First-principles data

| crystal | symmetry | functional | result |
|---|---|---|---|
| Sc<sub>4</sub>AlInN<sub>6</sub> | C2/m, #12 | PBEsol | mean interatomic distance between indium and its 6 nearest neighbouring atoms 2.305 Å; mean interatomic distance between aluminum and its 6 nearest neighbouring atoms 2.138 Å |
| In<sub>3</sub>YN<sub>4</sub> | P2<sub>1</sub>/m, #11 | r2SCAN | mean interatomic distance between indium and its 6 nearest neighbouring atoms 2.352 Å |